Relaxed structures from a DFT study of Mg on Ga's site at the Ga core of the 30° Shockley partial in GaP (F-43m)

They can include metastable forms and reference structures, such as a clean host or a free molecule. Learned potentials proposed many of the starting structures, and made any amorphous part.

The defect in the dipole's cell (Ga287MgP288, charge -1), relaxed in r2SCAN:
576
Lattice="20.6184 -18.908 0.9328 19.5518 18.908 -0.8187 0 0 15.4207" pbc="T T T"
P 12.017 9.037 -0.342
Ga 27.627 9.869 -0.269
P 16.529 5.89 -0.174
Ga 25.44 6.698 -0.186
P 18.742 9.035 -0.156
P 25.417 9.052 -0.194
Ga 14.26 9.814 -0.226
P 14.285 12.182 -0.204
P 21.072 2.746 -0.057
Ga 16.579 3.528 -0.107
Ga 23.282 3.539 -0.076
P 23.227 5.897 -0.135
Ga 18.758 6.674 -0.139
Ga 20.97 9.824 -0.148
P 20.982 12.184 -0.119
Ga 16.527 12.967 -0.13
Ga 23.209 12.98 -0.143
P 23.252 15.337 -0.073
P 16.587 15.33 -0.049
Ga 18.835 16.129 -0.022
P 12.28 -0.409 0.115
Ga 14.484 0.383 0.058
Ga 21.188 0.388 0.06
Ga 12.423 -2.757 0.265
Ga 25.83 -2.762 0.251
P 28.171 -6.682 0.396
P 30.441 -3.458 0.414
Ga 10.27 -5.873 0.454
Ga 30.409 -5.851 0.489
P 10.221 -3.521 0.459
P 8.067 -6.698 0.578
Ga 5.931 -2.772 0.692
Ga 32.749 -2.768 0.776
P 6.1 -0.41 0.83
Ga 3.903 0.396 0.908
Mg 30.896 0.593 1.026
P 33.067 -0.449 1.055
P 39.622 -0.41 1.065
Ga 37.428 0.396 1.113
P 4.081 2.762 1.149
Ga 6.348 3.531 1.223
P 6.391 5.9 1.318
Ga 33.189 3.651 1.39
P 33.224 5.987 1.452
Ga 8.646 6.647 1.494
P 10.952 2.683 1.621
P 30.99 2.953 1.583
Ga 28.762 6.747 1.622
P 28.745 9.09 1.637
Ga 10.893 9.843 1.561
Ga 13.183 3.501 1.734
P 13.154 5.875 1.66
P 26.56 5.918 1.735
Ga 15.39 6.664 1.739
P 15.384 9.031 1.715
Ga 24.302 9.828 1.743
P 17.721 2.745 1.841
Ga 26.6 3.562 1.78
P 19.884 5.889 1.796
Ga 22.105 6.678 1.79
P 22.082 9.035 1.776
Ga 17.62 9.817 1.768
P 17.64 12.18 1.797
P 24.302 12.181 1.774
Ga 19.874 12.972 1.817
P 24.404 2.749 1.856
Ga 19.94 3.53 1.856
P 19.929 15.333 1.893
Ga 22.165 16.138 1.877
P 15.64 -0.401 1.993
P 22.333 -0.404 1.993
P 28.931 -0.41 2.032
Ga 11.111 0.336 2.038
Ga 17.845 0.387 1.972
Ga 24.541 0.391 1.977
P 18.014 -16.143 2.104
Ga 20.243 -15.347 2.081
P 20.239 -3.542 2.109
Ga 15.755 -2.756 2.117
Ga 22.46 -2.762 2.119
P 20.301 -12.985 2.158
Ga 15.886 -12.157 2.203
Ga 22.535 -12.203 2.174
P 15.879 -9.809 2.233
P 22.551 -9.84 2.202
Ga 24.788 -9.067 2.249
Ga 18.099 -9.033 2.196
P 18.073 -6.679 2.181
P 24.775 -6.703 2.225
Ga 13.604 -5.899 2.244
Ga 20.295 -5.9 2.172
P 26.97 -3.564 2.215
P 13.55 -3.548 2.19
Ga 11.413 -9.033 2.344
Ga 27.009 -5.923 2.297
Ga 29.193 -2.734 2.261
P 29.28 -9.875 2.393
P 11.39 -6.685 2.358
P 31.529 -6.681 2.451
Ga 6.967 -5.929 2.531
Ga 9.174 -2.752 2.474
P 6.981 -3.591 2.6
Ga 33.782 -5.935 2.65
P 33.833 -3.57 2.728
Ga 36.091 -2.776 2.814
P 2.768 -0.401 2.83
Ga 7.2 0.378 2.801
Ga 0.565 0.397 2.889
P 36.269 -0.406 3.014
Ga 34.079 0.43 3.016
P 9.262 -0.532 3.103
P 7.457 2.732 3.165
P 34.244 2.787 3.287
Ga 32.1 6.735 3.398
Ga 9.747 3.428 3.473
Ga 29.861 3.657 3.503
P 9.767 5.828 3.458
P 29.87 5.991 3.542
P 12.013 9.032 3.515
Ga 12.004 6.646 3.561
Ga 14.255 9.813 3.632
Ga 27.631 9.846 3.583
P 14.357 2.723 3.697
P 27.703 2.782 3.722
Ga 16.578 3.523 3.748
P 16.528 5.885 3.681
P 23.227 5.893 3.717
Ga 18.757 6.67 3.716
Ga 25.439 6.692 3.667
P 18.74 9.031 3.698
P 25.416 9.044 3.66
Ga 20.968 9.82 3.707
P 14.279 12.185 3.655
P 20.978 12.18 3.736
Ga 16.522 12.968 3.723
Ga 23.204 12.975 3.715
P 21.073 2.743 3.793
Ga 23.281 3.536 3.774
P 16.575 15.333 3.803
P 23.243 15.334 3.788
Ga 18.821 16.132 3.829
P 18.997 -0.403 3.902
P 25.631 -0.407 3.946
Ga 14.536 0.364 3.932
Ga 21.2 0.385 3.899
Ga 27.807 0.429 3.874
P 21.34 -16.142 4
Ga 23.586 -15.353 4.015
Ga 16.918 -15.339 4.045
P 16.896 -3.547 4.042
Ga 19.107 -2.76 4.022
P 12.347 -0.422 3.993
P 16.967 -12.977 4.118
P 23.645 -12.988 4.102
Ga 19.193 -12.193 4.092
P 19.204 -9.832 4.121
Ga 21.433 -9.051 4.126
P 21.415 -6.69 4.108
Ga 16.949 -5.902 4.106
Ga 23.646 -5.914 4.138
P 23.594 -3.551 4.07
Ga 12.447 -2.772 4.135
Ga 25.824 -2.766 4.106
Ga 25.892 -12.215 4.171
P 12.54 -9.832 4.243
P 25.914 -9.844 4.192
Ga 14.758 -9.042 4.169
P 14.735 -6.692 4.156
Ga 28.159 -9.068 4.297
P 28.162 -6.687 4.253
Ga 10.301 -5.952 4.336
Ga 30.402 -5.87 4.346
P 30.409 -3.478 4.26
P 8.075 -6.722 4.434
P 10.27 -3.622 4.363
Ga 5.917 -2.768 4.554
Ga 32.682 -2.771 4.637
P 6.04 -0.402 4.715
Ga 3.858 0.398 4.794
P 32.931 -0.396 4.946
P 39.577 -0.405 4.904
Ga 37.374 0.402 4.958
P 4.069 2.763 5.013
Ga 6.336 3.533 5.082
P 6.386 5.9 5.179
Ga 33.206 3.625 5.252
P 33.204 5.963 5.313
Ga 30.944 0.639 5.397
Ga 8.643 6.645 5.35
Ga 10.892 9.842 5.417
P 10.934 2.647 5.478
P 30.972 2.923 5.452
P 13.147 5.856 5.514
Ga 28.753 6.739 5.486
P 28.747 9.076 5.494
Ga 13.179 3.476 5.585
Ga 26.585 3.563 5.645
P 19.887 5.888 5.65
P 26.552 5.915 5.592
Ga 15.385 6.653 5.592
Ga 22.107 6.674 5.644
P 15.38 9.022 5.568
P 22.08 9.03 5.631
Ga 17.616 9.81 5.62
Ga 24.299 9.817 5.597
P 17.635 12.174 5.647
P 24.294 12.168 5.628
P 17.734 2.743 5.692
P 24.392 2.747 5.712
Ga 19.949 3.53 5.71
Ga 19.868 12.966 5.669
P 19.914 15.327 5.741
Ga 22.144 16.134 5.729
P 15.716 -0.413 5.839
Ga 17.901 0.387 5.824
Ga 24.496 0.389 5.84
Ga 20.231 -15.345 5.936
P 22.303 -0.409 5.851
P 28.957 -0.393 5.855
Ga 11.151 0.305 5.922
P 17.996 -16.139 5.961
P 20.294 -12.983 6.013
Ga 22.531 -12.199 6.029
P 18.068 -6.687 6.037
Ga 20.289 -5.906 6.028
P 13.594 -3.578 6.036
P 20.233 -3.548 5.964
Ga 15.79 -2.769 5.971
Ga 22.451 -2.767 5.975
Ga 15.874 -12.175 6.061
P 15.87 -9.824 6.089
P 22.55 -9.835 6.058
Ga 24.789 -9.06 6.109
Ga 18.092 -9.043 6.052
P 24.78 -6.692 6.084
Ga 13.628 -5.928 6.098
P 26.981 -3.537 6.076
Ga 29.227 -2.754 6.14
Ga 11.433 -9.1 6.197
P 11.434 -6.772 6.207
Ga 27.018 -5.909 6.156
P 29.278 -9.876 6.251
P 31.526 -6.68 6.31
Ga 6.96 -5.958 6.379
Ga 9.182 -2.904 6.35
Ga 33.774 -5.915 6.503
P 6.957 -3.617 6.456
P 33.809 -3.539 6.585
Ga 36.077 -2.773 6.665
P 2.706 -0.403 6.682
Ga 0.522 0.403 6.727
Ga 7.072 0.379 6.704
P 36.221 -0.401 6.867
P 9.161 -0.617 7.037
Ga 34.023 0.44 6.98
P 7.459 2.718 7.021
P 34.227 2.796 7.174
Ga 9.762 3.428 7.334
P 9.766 5.825 7.312
Ga 32.099 6.717 7.275
Ga 29.852 3.634 7.434
P 29.868 5.972 7.394
Ga 12.007 6.645 7.413
P 12.013 9.03 7.368
Ga 27.626 9.838 7.435
P 14.373 2.728 7.546
P 16.533 5.886 7.533
Ga 25.437 6.686 7.529
P 25.413 9.037 7.516
Ga 14.255 9.814 7.48
P 14.279 12.186 7.499
P 27.688 2.777 7.575
Ga 16.593 3.527 7.598
Ga 23.283 3.536 7.638
P 23.224 5.892 7.575
Ga 18.761 6.671 7.569
P 18.74 9.031 7.551
Ga 20.967 9.817 7.561
P 20.972 12.176 7.589
Ga 16.522 12.964 7.573
Ga 23.196 12.967 7.567
P 16.576 15.328 7.645
P 23.22 15.322 7.637
Ga 14.616 0.377 7.746
Ga 27.802 0.431 7.747
P 21.075 2.742 7.654
Ga 18.818 16.13 7.679
P 12.459 -0.451 7.786
P 19.003 -0.403 7.777
P 25.622 -0.405 7.776
Ga 21.202 0.385 7.772
P 21.329 -16.139 7.853
Ga 16.907 -15.337 7.907
Ga 23.576 -15.345 7.873
Ga 19.187 -12.193 7.949
P 16.905 -3.552 7.907
P 23.588 -3.551 7.926
Ga 19.114 -2.761 7.884
P 16.958 -12.977 7.979
P 23.64 -12.983 7.958
Ga 25.891 -12.219 8.034
P 19.2 -9.832 7.978
Ga 14.758 -9.052 8.032
Ga 21.429 -9.051 7.982
P 14.741 -6.701 8.022
P 21.412 -6.69 7.965
Ga 16.954 -5.908 7.968
Ga 23.643 -5.913 7.996
Ga 12.495 -2.81 7.969
Ga 25.815 -2.762 7.968
P 12.544 -9.852 8.117
P 25.915 -9.846 8.051
P 28.164 -6.682 8.111
P 30.423 -3.469 8.135
Ga 28.159 -9.065 8.154
Ga 10.326 -6.06 8.155
Ga 30.405 -5.862 8.206
P 10.349 -3.753 8.161
P 8.074 -6.733 8.283
Ga 5.881 -2.779 8.405
Ga 32.694 -2.709 8.52
P 5.923 -0.412 8.58
Ga 3.773 0.412 8.642
P 39.578 -0.407 8.748
Ga 37.389 0.402 8.791
P 32.846 -0.35 8.887
P 4.061 2.766 8.867
Ga 6.347 3.508 8.951
P 6.389 5.883 9.038
Ga 33.163 3.616 9.147
P 33.202 5.959 9.19
Ga 8.644 6.641 9.208
P 9.217 -0.62 9.332
P 10.988 2.678 9.325
P 30.95 2.895 9.336
Ga 28.751 6.747 9.335
P 28.746 9.083 9.344
Ga 10.893 9.843 9.272
Ga 13.212 3.511 9.436
P 13.162 5.879 9.366
Ga 15.397 6.666 9.444
P 15.386 9.031 9.418
Ga 26.601 3.553 9.526
P 19.887 5.89 9.506
P 26.556 5.91 9.45
Ga 22.106 6.678 9.502
P 22.081 9.034 9.486
Ga 17.62 9.815 9.475
Ga 24.302 9.824 9.452
P 17.636 12.177 9.501
P 24.301 12.177 9.478
Ga 19.867 12.967 9.524
P 17.732 2.745 9.55
P 24.401 2.748 9.575
Ga 19.948 3.532 9.568
P 19.911 15.327 9.594
Ga 22.139 16.132 9.584
P 15.694 -0.407 9.707
P 22.322 -0.405 9.717
P 28.88 -0.394 9.669
Ga 11.321 0.343 9.665
Ga 17.885 0.389 9.691
Ga 24.524 0.391 9.703
P 17.998 -16.141 9.812
Ga 20.228 -15.342 9.79
P 20.236 -3.545 9.828
Ga 15.79 -2.764 9.829
Ga 22.456 -2.764 9.838
P 20.292 -12.981 9.868
Ga 15.868 -12.175 9.926
Ga 22.528 -12.197 9.887
P 22.549 -9.835 9.914
Ga 18.091 -9.042 9.912
P 18.07 -6.685 9.9
P 24.777 -6.695 9.939
Ga 20.291 -5.904 9.888
P 13.595 -3.573 9.903
P 26.969 -3.544 9.931
P 15.87 -9.823 9.954
Ga 24.787 -9.06 9.965
Ga 13.626 -5.925 9.956
Ga 27.012 -5.91 10.012
Ga 9.215 -2.899 10.029
Ga 29.198 -2.724 9.985
Ga 30.935 0.635 9.955
P 29.28 -9.878 10.104
Ga 11.433 -9.093 10.067
P 11.431 -6.764 10.08
P 31.532 -6.679 10.163
Ga 6.966 -5.938 10.227
P 6.979 -3.594 10.287
Ga 33.785 -5.921 10.351
P 33.839 -3.554 10.424
Ga 36.106 -2.781 10.52
P 2.684 -0.408 10.541
Ga 7.235 0.329 10.453
Ga 0.512 0.406 10.585
P 36.33 -0.42 10.714
Ga 34.146 0.371 10.788
P 7.514 2.679 10.867
P 34.25 2.756 11.02
Ga 32.099 6.745 11.141
Ga 9.795 3.423 11.192
P 9.777 5.823 11.163
P 12.017 9.034 11.223
Ga 29.887 3.714 11.282
P 29.86 6.035 11.258
Ga 12.012 6.651 11.268
Ga 14.26 9.812 11.334
Ga 27.627 9.859 11.285
P 14.367 2.739 11.405
P 27.733 2.77 11.442
P 16.533 5.891 11.39
P 23.226 5.895 11.43
Ga 18.761 6.674 11.425
Ga 25.44 6.693 11.383
P 18.742 9.035 11.407
P 25.417 9.047 11.37
Ga 20.969 9.823 11.417
P 14.286 12.18 11.351
P 20.978 12.183 11.444
Ga 16.527 12.963 11.432
Ga 23.203 12.978 11.419
P 21.073 2.745 11.51
Ga 16.589 3.53 11.456
Ga 23.282 3.537 11.494
P 16.588 15.324 11.509
P 23.241 15.334 11.483
Ga 18.83 16.128 11.541
P 18.99 -0.399 11.639
Ga 14.541 0.382 11.599
Ga 21.195 0.388 11.629
Ga 27.82 0.395 11.624
P 21.329 -16.137 11.705
Ga 23.577 -15.345 11.73
Ga 19.107 -2.757 11.744
P 12.355 -0.42 11.653
P 25.628 -0.402 11.66
Ga 16.907 -15.342 11.761
P 16.965 -12.98 11.835
P 23.643 -12.982 11.812
Ga 19.19 -12.193 11.806
P 19.203 -9.832 11.836
Ga 21.432 -9.049 11.839
P 21.415 -6.688 11.823
Ga 16.949 -5.898 11.827
P 16.896 -3.542 11.771
P 23.593 -3.549 11.786
Ga 12.458 -2.777 11.811
Ga 25.821 -2.758 11.829
Ga 25.894 -12.219 11.887
P 25.919 -9.845 11.903
Ga 14.758 -9.036 11.893
P 14.735 -6.685 11.887
Ga 23.646 -5.91 11.853
P 12.542 -9.823 11.99
Ga 28.163 -9.061 12.007
P 28.172 -6.676 11.962
Ga 10.302 -5.947 11.991
P 10.281 -3.613 11.981
P 30.441 -3.448 11.972
P 8.075 -6.71 12.133
Ga 30.412 -5.845 12.055
Ga 5.912 -2.759 12.254
Ga 32.738 -2.743 12.358
P 6.025 -0.398 12.377
Ga 3.843 0.393 12.453
Ga 31.033 0.642 12.454
P 39.618 -0.411 12.623
P 33.085 -0.416 12.735
Ga 37.438 0.402 12.66
P 4.077 2.756 12.71
Ga 6.363 3.489 12.789
P 6.397 5.873 12.88
Ga 33.2 3.618 12.977
P 33.216 5.963 13.037
Ga 8.648 6.641 13.056
Ga 10.893 9.845 13.125
P 9.082 -0.549 13.245
P 10.98 2.686 13.191
P 30.997 2.893 13.161
P 13.162 5.883 13.223
Ga 28.743 6.783 13.194
P 28.738 9.117 13.205
Ga 13.199 3.513 13.297
P 26.557 5.917 13.304
Ga 15.396 6.669 13.302
P 15.387 9.035 13.277
P 22.082 9.036 13.342
Ga 17.622 9.819 13.332
Ga 24.302 9.828 13.307
P 24.3 12.18 13.333
P 17.724 2.747 13.408
P 24.404 2.753 13.427
Ga 19.943 3.531 13.424
Ga 26.608 3.556 13.358
P 19.885 5.891 13.362
Ga 22.106 6.678 13.357
P 17.641 12.181 13.361
Ga 19.875 12.973 13.382
Ga 22.165 16.137 13.439
P 29.105 -0.327 13.55
Ga 17.847 0.39 13.546
P 19.929 15.333 13.455
Ga 20.237 -15.341 13.646
P 15.638 -0.396 13.566
P 22.31 -0.405 13.573
Ga 11.166 0.333 13.556
Ga 24.508 0.394 13.559
P 18.01 -16.138 13.667
P 20.301 -12.98 13.724
Ga 22.535 -12.195 13.742
Ga 20.291 -5.902 13.742
P 20.233 -3.544 13.683
Ga 15.76 -2.752 13.686
Ga 22.453 -2.763 13.691
Ga 15.877 -12.168 13.778
P 15.874 -9.816 13.808
P 22.556 -9.831 13.768
Ga 24.795 -9.052 13.817
Ga 18.095 -9.037 13.767
P 18.069 -6.682 13.754
P 24.791 -6.684 13.792
Ga 13.606 -5.893 13.812
P 13.555 -3.541 13.759
P 27.007 -3.52 13.782
Ga 29.248 -2.686 13.835
Ga 11.413 -9.025 13.921
P 11.392 -6.678 13.934
Ga 27.029 -5.892 13.864
Ga 9.166 -2.753 13.912
P 29.281 -9.879 13.956
P 31.532 -6.677 14.016
Ga 6.964 -5.932 14.083
P 6.978 -3.596 14.143
Ga 33.79 -5.94 14.206
P 33.852 -3.583 14.277
Ga 7.264 0.36 14.338
Ga 36.111 -2.781 14.378
P 2.759 -0.403 14.395
Ga 0.564 0.399 14.453
P 36.37 -0.421 14.572
Ga 34.204 0.399 14.648
P 7.491 2.713 14.738
P 34.267 2.775 14.873
Ga 9.773 3.443 15.041
P 9.774 5.837 15.02
Ga 32.098 6.756 14.974
Ga 29.891 3.684 15.109
P 29.867 6.016 15.083
Ga 12.011 6.654 15.125
P 14.354 2.74 15.263
P 27.727 2.778 15.286
P 18.98 -0.399 15.485
P 25.66 -0.403 15.48
Ga 27.856 0.409 15.46
P 21.342 -16.14 15.56
Ga 23.59 -15.353 15.577
Ga 16.923 -15.335 15.616
P 16.886 -3.539 15.618
P 23.6 -3.548 15.633
Ga 19.099 -2.756 15.595
P 16.975 -12.974 15.687
P 23.649 -12.988 15.665
Ga 19.198 -12.19 15.66
Ga 25.898 -12.221 15.73
P 19.209 -9.829 15.688
Ga 14.755 -9.028 15.74
Ga 21.436 -9.048 15.692
P 14.727 -6.677 15.732
P 21.419 -6.687 15.674
Ga 16.944 -5.895 15.677
Ga 23.649 -5.91 15.703
P 12.535 -9.806 15.824
P 25.919 -9.847 15.753
Ga 28.163 -9.065 15.859
